Calculated properties

When a neutral Na vacancy defect in Na2CuAs (space group Cmcm) (32-atom cell, μ_i = μ_i(pure element)) is calculated with DFT (r2SCAN), the formation energy is 1.65 eV.

We ran r2SCAN+D3(BJ) on a neutral Sb vacancy defect (site 2 of 2) in ordered AlP0.25As0.25Sb0.5 (space group I-4) (40-atom cell, μ_i = μ_i(pure element)) and found that its formation energy is 4.20 eV.

We ran DFT (r2SCAN) on a neutral F vacancy defect in HCuOF (space group P21/c) (32-atom cell, μ_i = μ_i(pure element)) and found that its formation energy is 3.77 eV.

We ran BEEF-vdW on a neutral Cu vacancy defect (site 1 of 2) in ZrCu6Ga6 (space group C2/m) (26-atom cell, μ_i = μ_i(pure element)) (remark: doubtful: it includes the strain energy of another functional's geometry) and found that its formation energy is 0.44 eV.